1. Zn2SSe [Pmc21]: Stillinger-Weber (force field) atomic volume 21.5 Å³/atom